Calculated properties

crystal	symmetry	system	method	average DOS within approximately ±0.4 eV of the Fermi level [states/eV per atom]
Ti4PtPd3Si8	Pm	+2.4% shear deformation between [010] and [001]	DFT-LDA	0.489